Computed values

| Crystal | System | Functional | Remark | avg. Bader partial charge, added F on 1 Si [e] | ⟨d(F–Si)⟩ for added F bonded to 1 Si [angstrom] |
|---|---|---|---|---|---|
| clean p(2×2)-reconstructed Si(100) surface with asymmetric (buckled) dimers after uptake of 10.2 F atoms/nm² | periodic surface cell, 1.18 nm² in area | r2SCAN+rVV10 | a rebuilt layer, which a real surface needn't reach | -0.87 | 1.592 |